We ran DFT-HSE06 on SrCa2Bi2 (0001) [P-3m1] (top layer Ca, then Bi, from the bulk band edges) and found that its ionization potential is 3.17 eV. We ran DFT-HSE06 on monoclinic Cu2SiS3 (010) (top layer S, then CuSiS, from the bulk band edges) and found that its ionization potential is 5.99 eV. We ran DFT-r2SCAN on Ba2Mg(BO3)2 (01-18) [R-3m] (top layer 2 O, then B, from the bulk band edges) and found that its ionization potential is 4.76 eV. When lithium dysprosium tetraphosphate (20-1) [C2/c] (top layer O, then O and P, from the bulk band edges) is calculated with DFT-HSE06 (remark: 4f levels left out), the ionization potential is 11.12 eV. We ran DFT-r2SCAN on RbSm3F10 (111) [Fm-3m] (top layer 3 F, then 3 F and RbSm3, from the bulk band edges) (remark: 4f levels left out) and found that its ionization potential is 8.75 eV. When K2NaAlP2 (101) [Ibam] (top layer P, then K2NaAl, from the bulk band edges) is calculated with r2SCAN+rVV10, the ionization potential is 3.49 eV. When C4H16I4N2O2Pb (001) [P2_1/c] (top layer H, then HI, from the bulk band edges) is calculated with r2SCAN+rVV10, the ionization potential is 5.46 eV. When the (10-14) surface of MgHgS2 [R3m] (ending in half a plane of MgHg over S, from the bulk band edges) is calculated with DFT-HSE06, the ionization potential is 6.85 eV.